## tetragonal ScNi2Si2 (I4/mmm)
DFT (r2SCAN) results
r.m.s. velocity on the Fermi surface: 4.45 10⁵ m/s

## YAuSn (P63mc)
DFT (r2SCAN) results
r.m.s. velocity on the Fermi surface: 4.14 10⁵ m/s

## Lu3Y2Ge3 (Amm2)
DFT (r2SCAN) results
r.m.s. velocity on the Fermi surface: 2.66 10⁵ m/s

## hexagonal Zr5CuSb3 (P6_3/mcm)
DFT (r2SCAN) results
r.m.s. velocity on the Fermi surface: 3.77 10⁵ m/s